S (P3₂21), ε_biax = +1.5% in the (0001) plane
functional: GW (G0W0@PBE)
calculated E_g: 3.42 eV
experimental value: unstrained S (orthorhombic, Fddd): band gap 2.6 eV

TaNb₅N₆ (P6̄m2)
functional: PBE
calculated E_g: 0.00 eV

Li2O (Pn-3m)
functional: revPBE
calculated E_g: 2.67 eV
experimental value: Li2O (Fm-3m): band gap 8.0 eV (single crystal)

LiGaF₄ (R3̄m)
functional: HSE06@PBE
calculated E_g: 6.35 eV